At the MACE-MPA-0 (machine-learned potential) level, CdHgSSe (space group P3m1) shows a formation energy of -0.39 eV/atom.
At the SevenNet-0 (machine-learned potential) level, SnSb2O6 (space group R3) (R3 order with 45% unlike pairs) shows a formation energy of -1.30 eV/atom.
According to LDA, GeSn3C4 (space group Pmm2, no. 25) has a formation energy of 0.78 eV/atom.
At the PBEsol level, Ga3AlAs4 (space group Cc, no. 9) shows a formation energy of -0.33 eV/atom.
At the PBEsol level, Ga3AlN2P2 (space group Cm, no. 8) shows a formation energy of -0.33 eV/atom.
According to SevenNet-0 (machine-learned potential), hafnium zirconate (HfZrO4) (space group R-3m, no. 166) has a formation energy of -3.41 eV/atom.
At the PBE level, SbVBi2I2 (space group P-6m2, no. 187) (remark: doubtful: it includes the strain energy of another functional's geometry) shows a formation energy of 0.24 eV/atom.
At the PBEsol level, silver chromium disulfide (AgCrS2) (space group C2/m, no. 12) shows a formation energy of -0.49 eV/atom.
At the PBE level, BiVC2 (space group P63mc, no. 186) (remark: doubtful: it includes the strain energy of another functional's geometry) shows a formation energy of 0.87 eV/atom.
According to MACE-MPA-0 (machine-learned potential), PtCu5 (space group P4/mmm, no. 123) (remark: doubtful: it relaxed to a cell whose proportions differ from the given one's by over 8%) has a formation energy of -0.05 eV/atom.
As measured, NbS2 (phase not stated) has a formation enthalpy of -356 kJ/mol (298.15 K). At the r²SCAN+rVV10 level, niobium(IV) sulfide (NbS2) (space group P-3m1, no. 164) (remark: doubtful: it includes the strain energy of another functional's geometry) shows a formation energy of -1.19 eV/atom.
According to r²SCAN+D3(BJ), Zr4Se5S3 (space group Cm, no. 8) has a formation energy of -1.50 eV/atom.
According to PBE, lithium bismuthate (LiBiO3) (space group C2/c, no. 15) has a formation energy of -1.12 eV/atom.
At the PBEsol level, TaGe2Sb (space group R3m, no. 160) shows a formation energy of 0.18 eV/atom.
According to PBEsol, ScPb2BiO6 (space group Amm2, no. 38) (remark: doubtful: it includes the strain energy of another functional's geometry) has a formation energy of -1.62 eV/atom.
At the PBEsol level, AgAsSSe (space group P21/m, no. 11) shows a formation energy of -0.09 eV/atom.
According to PBE, sodium lanthanum disulfide (NaLaS2) (space group R-3m, no. 166) has a formation energy of -1.88 eV/atom.
At the SevenNet-l3i5 (machine-learned potential) level, ScAlN2 (space group C2/m) shows a formation energy of -1.51 eV/atom.
At the PBE level, ZrTaNb4N6 (space group P3m1, no. 156) shows a formation energy of -1.20 eV/atom.
When ZrO2 (monoclinic, P21/c) is measured, the formation enthalpy is -3.78 eV/atom (298 K). At the PBE level, polar orthorhombic zirconium(IV) oxide (remark: doubtful) shows a formation energy of -3.40 eV/atom.
At the rVV10 level, GaAl4As5 (space group R3m, no. 160) (remark: doubtful: it includes the strain energy of another functional's geometry) shows a formation energy of -0.44 eV/atom.
At the MACE-MPA-0 (machine-learned potential) level, NbMnN (space group I-4m2, no. 119) shows a formation energy of -0.49 eV/atom.
According to PBE, Cd6S5Se (space group P3m1, no. 156) (remark: doubtful: it includes the strain energy of another functional's geometry) has a formation energy of -0.65 eV/atom.
At the PET-OMat-S (machine-learned potential) level, AuMnSb (space group F-43m, no. 216) (remark: not the ground state) shows a formation energy of 0.02 eV/atom.